Relaxed structures from a DFT study of CH2CH(CH2)NC(CH2)NC(CH2)CH2 adsorbed on Ni/Si-terminated NiSi(010) (axes b < a < c)

They can include metastable forms and reference structures, such as a clean host or a free molecule. Learned potentials proposed many of the starting structures, and made any amorphous part.

A slab (C8H11N2Ni60Si60), relaxed in rev-vdW-DF2 with the first 48 atoms held:
141
Lattice="15.2252 0 0 -4.7476 11.3801 0 0 0 22.5" pbc="T T F"
Ni 6.304 1.151 6
Ni 13.917 1.151 6
Ni 0.941 2.584 6
Ni 8.554 2.584 6
Si 3.21 2.788 6
Si 10.822 2.788 6
Si -1.292 3.429 6
Si 6.32 3.429 6
Ni 2.184 4.944 6
Ni 9.797 4.944 6
Ni 4.434 6.378 6
Ni 12.046 6.378 6
Si -0.91 6.582 6
Si 6.702 6.582 6
Si 2.2 7.222 6
Si 9.813 7.222 6
Ni -1.936 8.738 6
Ni 5.677 8.738 6
Ni 0.314 10.171 6
Ni 7.926 10.171 6
Si 2.582 10.375 6
Si 10.195 10.375 6
Si -1.92 11.015 6
Si 5.693 11.015 6
Si 4.785 0.365 7.682
Si 12.397 0.365 7.682
Si 0.283 1.005 7.682
Si 7.895 1.005 7.682
Ni 2.552 1.209 7.682
Ni 10.164 1.209 7.682
Ni 4.801 2.643 7.682
Ni 12.414 2.643 7.682
Si 0.665 4.158 7.682
Si 8.277 4.158 7.682
Si 3.775 4.798 7.682
Si 11.388 4.798 7.682
Ni -1.569 5.003 7.682
Ni 6.044 5.003 7.682
Ni 0.681 6.436 7.682
Ni 8.294 6.436 7.682
Si 4.157 7.952 7.682
Si 11.77 7.952 7.682
Si -0.345 8.592 7.682
Si 7.268 8.592 7.682
Ni 1.924 8.796 7.682
Ni 9.537 8.796 7.682
Ni -3.439 10.229 7.682
Ni 4.174 10.229 7.682
Ni 8.533 2.588 9.339
Si 10.791 2.83 9.316
Ni 9.77 4.966 9.341
Si -0.932 6.572 9.346
Si 2.222 7.179 9.325
Ni 5.677 8.713 9.333
Si 2.549 10.392 9.326
Si 5.703 10.979 9.301
Ni 13.926 1.138 9.381
Ni 6.283 1.153 9.351
Ni 0.945 2.572 9.359
Si 3.212 2.766 9.362
Si -1.298 3.422 9.355
Si 6.322 3.437 9.352
Ni 2.193 4.907 9.375
Ni 4.431 6.346 9.375
Ni 12.024 6.388 9.375
Si 6.694 6.566 9.351
Si 9.793 7.258 9.384
Ni -1.948 8.735 9.398
Ni 7.944 10.149 9.356
Ni 0.286 10.171 9.396
Si 10.222 10.35 9.402
Si -1.954 11.02 9.399
Si 12.298 0.381 10.943
Ni 10.143 1.205 10.922
Si 7.902 0.991 11.001
Ni 4.83 2.644 11.021
Ni 12.344 2.676 10.994
Si 0.612 4.18 11.007
Si 8.285 4.16 11.047
Si 11.375 4.79 11.017
Ni 0.689 6.429 11.004
Ni 8.274 6.447 11.027
Si 4.2 7.978 11.019
Si 11.718 7.993 11.046
Si -0.28 8.503 11.011
Si 7.275 8.587 11.038
Ni 1.978 8.766 10.965
Ni 4.171 10.243 10.952
Si 4.776 0.388 11.073
Si 0.311 0.994 11.065
Ni 2.575 1.198 11.137
Si 3.77 4.794 11.123
Ni -1.565 5.001 11.064
Ni 6.069 4.985 11.064
Ni 9.545 8.807 11.154
Ni -3.458 10.264 11.189
Ni 13.779 1.131 12.395
Ni 12 6.358 12.505
Ni -1.894 8.594 12.485
Ni 0.36 10.084 12.47
Ni 7.829 10.216 12.521
Ni 6.332 1.087 12.57
Ni 8.56 2.514 12.566
Ni 0.842 2.615 12.579
Si 3.222 2.838 12.614
Ni 9.791 4.877 12.583
Ni 4.471 6.396 12.569
Si 2.339 7.153 12.563
Ni 5.663 8.772 12.577
Si 2.604 10.414 12.641
Si 10.79 2.786 12.671
Si 6.438 3.347 12.653
Si -1.387 3.365 12.656
Ni 2.086 4.913 12.672
Si 6.7 6.699 12.703
Si 9.853 7.136 12.723
Si -1.79 10.867 12.724
Si 5.694 11.068 12.674
Si -0.924 6.514 12.771
Si 10.085 10.525 12.809
N 1.119 3.963 14.211
C 3.211 2.813 14.534
C -1.419 3.742 14.522
C -0.305 5.999 14.537
C 1.701 2.764 14.585
C -2.182 11.186 14.631
C 10.604 10.799 14.73
C 1.232 0.399 14.833
H 12.921 4.325 14.826
H 0.621 6.548 14.773
N 0.887 1.688 14.856
H 3.584 3.765 14.935
C -0.129 4.499 14.857
H 3.731 1.984 15.011
H 13.786 2.768 15.033
H -2.168 10.153 15.011
H 3.416 0.334 15.066
H 10.864 9.813 15.142
H -1.084 6.38 15.222
H 9.672 11.174 15.172
H 0.07 4.411 15.942

A slab (C8H11N2Ni60Si60), relaxed in rev-vdW-DF2 with the first 48 atoms held:
141
Lattice="15.2252 0 0 -4.7476 11.3801 0 0 0 22.5" pbc="T T F"
Ni 6.304 1.151 6
Ni 13.917 1.151 6
Ni 0.941 2.584 6
Ni 8.554 2.584 6
Si 3.21 2.788 6
Si 10.822 2.788 6
Si -1.292 3.429 6
Si 6.32 3.429 6
Ni 2.184 4.944 6
Ni 9.797 4.944 6
Ni 4.434 6.378 6
Ni 12.046 6.378 6
Si -0.91 6.582 6
Si 6.702 6.582 6
Si 2.2 7.222 6
Si 9.813 7.222 6
Ni -1.936 8.738 6
Ni 5.677 8.738 6
Ni 0.314 10.171 6
Ni 7.926 10.171 6
Si 2.582 10.375 6
Si 10.195 10.375 6
Si -1.92 11.015 6
Si 5.693 11.015 6
Si 4.785 0.365 7.682
Si 12.397 0.365 7.682
Si 0.283 1.005 7.682
Si 7.895 1.005 7.682
Ni 2.552 1.209 7.682
Ni 10.164 1.209 7.682
Ni 4.801 2.643 7.682
Ni 12.414 2.643 7.682
Si 0.665 4.158 7.682
Si 8.277 4.158 7.682
Si 3.775 4.798 7.682
Si 11.388 4.798 7.682
Ni -1.569 5.003 7.682
Ni 6.044 5.003 7.682
Ni 0.681 6.436 7.682
Ni 8.294 6.436 7.682
Si 4.157 7.952 7.682
Si 11.77 7.952 7.682
Si -0.345 8.592 7.682
Si 7.268 8.592 7.682
Ni 1.924 8.796 7.682
Ni 9.537 8.796 7.682
Ni -3.439 10.229 7.682
Ni 4.174 10.229 7.682
Si -1.213 3.33 9.249
Si 10.738 2.85 9.255
Ni 2.221 4.895 9.349
Si -0.999 6.663 9.251
Si 2.283 7.165 9.257
Si 2.491 10.451 9.267
Si 5.766 10.948 9.275
Ni 13.943 1.067 9.408
Ni 6.248 1.196 9.372
Ni 0.987 2.534 9.354
Ni 8.492 2.619 9.369
Si 3.251 2.752 9.395
Si 6.28 3.486 9.431
Ni 9.74 4.975 9.354
Ni 4.476 6.336 9.376
Ni 11.976 6.401 9.395
Si 6.743 6.541 9.406
Si 9.791 7.249 9.377
Ni 5.725 8.681 9.408
Ni -1.987 8.767 9.352
Ni 7.952 10.119 9.363
Ni 0.234 10.202 9.413
Si 10.217 10.335 9.372
Si -1.958 11.047 9.38
Ni -1.563 4.967 10.742
Ni 10.165 1.198 10.819
Ni 12.389 2.623 10.776
Ni 0.677 6.45 10.751
Ni 1.905 8.789 10.811
Ni 4.144 10.261 10.81
Si 0.614 4.193 10.937
Si 4.082 7.995 10.947
Si 12.322 0.327 11.026
Si 7.91 0.98 10.974
Si 11.381 4.712 10.979
Si -0.376 8.508 11.021
Si 0.314 1.06 11.13
Ni 2.571 1.184 11.141
Si 3.782 4.848 11.124
Ni 8.3 6.486 11.143
Ni 9.599 8.772 11.107
Ni -3.454 10.26 11.091
Si 4.784 0.377 11.155
Ni 4.759 2.666 11.169
Si 8.376 4.193 11.162
Ni 6.097 5 11.225
Si 11.865 7.98 11.172
Si 7.316 8.645 11.2
Ni 13.75 1.31 12.474
Ni 1.97 5.128 12.525
Ni 12.258 6.152 12.471
Ni 5.481 8.849 12.486
Ni 0.41 10.005 12.513
Ni 6.4 0.994 12.601
Ni 8.699 2.416 12.557
Ni 0.742 2.733 12.592
Si 10.994 2.724 12.6
Si 2.961 3.009 12.638
Si 6.528 3.232 12.649
Si -1.412 3.622 12.612
Si -0.668 6.407 12.61
Ni 4.282 6.499 12.559
Si 2.702 10.304 12.624
Si 9.979 10.588 12.606
Si 5.571 11.144 12.621
Si 10.074 6.993 12.676
Si 2.16 7.423 12.657
Si -1.795 10.789 12.72
Ni 9.935 4.775 12.774
Si 6.567 6.753 12.783
Ni -1.804 8.458 12.796
Ni 7.732 10.273 12.801
N 10.53 9.822 14.146
N 9.539 7.648 14.269
H 1.472 0.504 14.524
C 9.431 8.979 14.5
C -3.369 9.713 14.528
C -2.613 11.011 14.45
C 7.21 6.575 14.583
C 9.399 5.279 14.658
C -2.695 8.534 14.837
H 6.816 5.605 14.937
C 8.711 6.612 14.948
C 8.262 9.672 14.855
H 8.765 4.442 14.985
H 11.976 7.606 14.977
H 10.361 5.224 15.194
H 6.65 7.334 15.151
H 7.386 9.108 15.165
H -1.837 11.06 15.227
H 8.386 10.654 15.315
H -1.75 8.621 15.378
H 8.775 6.836 16.032

A slab (C8H11N2Ni60Si60), relaxed in rev-vdW-DF2 with the first 48 atoms held:
141
Lattice="15.2252 0 0 -4.7476 11.3801 0 0 0 22.5" pbc="T T F"
Ni 6.304 1.151 6
Ni 13.917 1.151 6
Ni 0.941 2.584 6
Ni 8.554 2.584 6
Si 3.21 2.788 6
Si 10.822 2.788 6
Si -1.292 3.429 6
Si 6.32 3.429 6
Ni 2.184 4.944 6
Ni 9.797 4.944 6
Ni 4.434 6.378 6
Ni 12.046 6.378 6
Si -0.91 6.582 6
Si 6.702 6.582 6
Si 2.2 7.222 6
Si 9.813 7.222 6
Ni -1.936 8.738 6
Ni 5.677 8.738 6
Ni 0.314 10.171 6
Ni 7.926 10.171 6
Si 2.582 10.375 6
Si 10.195 10.375 6
Si -1.92 11.015 6
Si 5.693 11.015 6
Si 4.785 0.365 7.682
Si 12.397 0.365 7.682
Si 0.283 1.005 7.682
Si 7.895 1.005 7.682
Ni 2.552 1.209 7.682
Ni 10.164 1.209 7.682
Ni 4.801 2.643 7.682
Ni 12.414 2.643 7.682
Si 0.665 4.158 7.682
Si 8.277 4.158 7.682
Si 3.775 4.798 7.682
Si 11.388 4.798 7.682
Ni -1.569 5.003 7.682
Ni 6.044 5.003 7.682
Ni 0.681 6.436 7.682
Ni 8.294 6.436 7.682
Si 4.157 7.952 7.682
Si 11.77 7.952 7.682
Si -0.345 8.592 7.682
Si 7.268 8.592 7.682
Ni 1.924 8.796 7.682
Ni 9.537 8.796 7.682
Ni -3.439 10.229 7.682
Ni 4.174 10.229 7.682
Ni 6.31 1.124 9.337
Si 3.166 2.82 9.306
Si 6.354 3.388 9.293
Ni 2.155 4.951 9.346
Ni 4.417 6.386 9.331
Si 6.699 6.622 9.335
Ni 0.339 10.146 9.343
Si 10.163 10.377 9.326
Si -1.872 10.974 9.301
Ni 13.89 1.141 9.376
Ni 0.901 2.583 9.392
Ni 8.568 2.563 9.372
Si 10.839 2.758 9.392
Si -1.32 3.426 9.378
Ni 9.808 4.929 9.389
Ni 12.041 6.357 9.407
Si -0.919 6.552 9.372
Si 2.187 7.225 9.353
Si 9.817 7.207 9.357
Ni -1.928 8.705 9.362
Ni 5.655 8.758 9.367
Ni 7.897 10.178 9.367
Si 2.602 10.363 9.37
Si 5.654 11.044 9.395
Ni 2.595 1.194 10.909
Ni 4.796 2.658 10.909
Ni 6.022 5.004 10.882
Ni -3.407 10.229 10.93
Si 4.797 0.382 11
Si 0.314 0.932 11.022
Si 8.21 4.213 10.974
Si 3.778 4.775 10.985
Ni 0.674 6.441 11.047
Ni 8.277 6.488 11.048
Si 4.139 7.943 11.034
Si 11.723 7.985 11.04
Si -0.302 8.597 11.039
Si 7.287 8.565 11.009
Ni 9.56 8.777 11.048
Si 12.338 0.373 11.073
Si 7.88 1.016 11.064
Ni 12.404 2.66 11.13
Si 0.661 4.181 11.076
Si 11.406 4.745 11.082
Ni -1.546 4.967 11.113
Ni 1.951 8.776 11.067
Ni 4.125 10.244 11.119
Ni 10.159 1.211 11.164
Ni 13.933 1.008 12.546
Ni 1.038 2.498 12.458
Ni 8.421 2.656 12.52
Ni 9.699 4.98 12.487
Ni 4.429 6.296 12.547
Ni 11.957 6.382 12.512
Ni 5.678 8.584 12.524
Ni -1.957 8.766 12.512
Ni 6.223 1.217 12.57
Si 3.288 2.807 12.645
Ni 2.224 4.866 12.574
Si -1.03 6.699 12.619
Ni 7.917 10.073 12.552
Ni 0.274 10.187 12.573
Si 10.242 10.364 12.612
Si -1.84 11.038 12.584
Si 10.678 2.9 12.742
Si -1.131 3.271 12.706
Si 6.297 3.526 12.664
Si 6.674 6.486 12.676
Si 2.286 7.129 12.674
Si 2.485 10.508 12.708
Si 5.71 10.883 12.696
Si 9.815 7.266 12.839
N 8.067 9.883 14.54
C 10.618 10.096 14.46
N 13.082 0.912 14.559
C 11.297 2.736 14.621
C 13.711 3.232 14.635
H -3.712 9.483 14.648
C 6.026 11.106 14.583
C 7.549 11.125 14.564
C 12.659 2.18 14.69
C 9.449 7.88 14.659
H -4.455 11.086 14.918
H 11.285 3.772 14.984
H 8.513 7.391 14.974
C 9.372 9.388 14.999
H 10.277 0.549 15.092
H 10.501 2.19 15.128
H -0.571 2.894 15.086
H 13.392 4.192 15.055
H 5.71 10.164 15.054
H 10.266 7.434 15.254
H 9.344 9.477 16.105

A slab (C8H11N2Ni60Si60), relaxed in rev-vdW-DF2 with the first 48 atoms held:
141
Lattice="15.2252 0 0 -4.7476 11.3801 0 0 0 22.5" pbc="T T F"
Ni 6.304 1.151 6
Ni 13.917 1.151 6
Ni 0.941 2.584 6
Ni 8.554 2.584 6
Si 3.21 2.788 6
Si 10.822 2.788 6
Si -1.292 3.429 6
Si 6.32 3.429 6
Ni 2.184 4.944 6
Ni 9.797 4.944 6
Ni 4.434 6.378 6
Ni 12.046 6.378 6
Si -0.91 6.582 6
Si 6.702 6.582 6
Si 2.2 7.222 6
Si 9.813 7.222 6
Ni -1.936 8.738 6
Ni 5.677 8.738 6
Ni 0.314 10.171 6
Ni 7.926 10.171 6
Si 2.582 10.375 6
Si 10.195 10.375 6
Si -1.92 11.015 6
Si 5.693 11.015 6
Si 4.785 0.365 7.682
Si 12.397 0.365 7.682
Si 0.283 1.005 7.682
Si 7.895 1.005 7.682
Ni 2.552 1.209 7.682
Ni 10.164 1.209 7.682
Ni 4.801 2.643 7.682
Ni 12.414 2.643 7.682
Si 0.665 4.158 7.682
Si 8.277 4.158 7.682
Si 3.775 4.798 7.682
Si 11.388 4.798 7.682
Ni -1.569 5.003 7.682
Ni 6.044 5.003 7.682
Ni 0.681 6.436 7.682
Ni 8.294 6.436 7.682
Si 4.157 7.952 7.682
Si 11.77 7.952 7.682
Si -0.345 8.592 7.682
Si 7.268 8.592 7.682
Ni 1.924 8.796 7.682
Ni 9.537 8.796 7.682
Ni -3.439 10.229 7.682
Ni 4.174 10.229 7.682
Si 9.887 7.111 9.238
Si 10.122 10.475 9.243
Si 3.1 2.868 9.259
Si 6.403 3.368 9.276
Ni 12.086 6.326 9.349
Si 6.657 6.618 9.284
Si -1.846 10.948 9.258
Ni 6.346 1.098 9.392
Ni 13.862 1.179 9.363
Ni 8.582 2.549 9.375
Ni 0.85 2.613 9.423
Si 10.852 2.74 9.373
Si -1.339 3.451 9.374
Ni 9.819 4.858 9.4
Ni 2.115 4.992 9.384
Ni 4.382 6.411 9.361
Si -0.868 6.55 9.392
Si 2.147 7.286 9.444
Ni -1.903 8.679 9.372
Ni 5.638 8.747 9.375
Ni 0.36 10.127 9.377
Ni 7.869 10.197 9.372
Si 2.634 10.329 9.419
Si 5.665 11.021 9.367
Ni 9.567 8.78 10.687
Ni 2.523 1.194 10.808
Ni 4.76 2.671 10.772
Ni 6.057 4.992 10.821
Ni -3.455 10.241 10.774
Si 4.693 0.397 10.937
Ni 8.324 6.386 10.883
Si 7.33 8.49 10.926
Si 0.234 0.93 11.046
Si 3.795 4.775 10.962
Si 11.707 7.955 10.974
Si 7.924 1.059 11.142
Ni 10.227 1.168 11.087
Ni 12.388 2.67 11.121
Si 8.233 4.124 11.104
Si 11.421 4.843 11.101
Ni -1.56 4.981 11.104
Si 4.18 7.975 11.123
Si -0.331 8.68 11.138
Si 12.495 0.368 11.156
Si 0.636 4.165 11.185
Ni 0.63 6.467 11.186
Ni 4.188 10.283 11.169
Ni 1.977 8.809 11.271
Ni 6.064 1.288 12.457
Ni 1.041 2.412 12.531
Ni 4.573 6.224 12.541
Ni -2.165 8.93 12.534
Ni 8.154 9.88 12.492
Si 3.337 2.728 12.602
Si 10.501 2.941 12.562
Si 6.138 3.575 12.619
Ni 2.284 4.8 12.586
Ni 9.782 5.112 12.643
Si -1.197 6.834 12.574
Si 9.632 7.521 12.61
Ni 5.823 8.549 12.551
Si 10.441 10.234 12.637
Ni 0.183 10.315 12.599
Si 6.855 6.515 12.669
Ni 11.798 6.522 12.719
Si 2.4 7.038 12.706
Si 5.994 10.773 12.66
Si -1.949 11.226 12.67
Ni 13.982 0.879 12.808
Ni 8.271 2.619 12.803
Si -1.178 3.203 12.758
Si 2.468 10.655 12.789
N 10.496 0.436 14.152
N 11.264 2.663 14.16
C 11.116 5.094 14.303
C 11.549 1.364 14.442
C 13.468 3.947 14.43
C 3.507 10.855 14.445
C 9.157 0.675 14.491
H -1.449 5.003 14.495
H 11.692 6.006 14.618
H 4.072 9.924 14.608
C 11.946 3.849 14.72
C 12.803 0.858 14.795
C 8.601 1.911 14.841
H 10.199 5.157 14.92
H 13.538 1.53 15.235
H 9.229 2.736 15.17
H -1.197 3.428 15.225
H 2.754 10.957 15.242
H 8.086 11.208 15.154
H 7.605 1.867 15.286
H 11.841 3.756 15.82
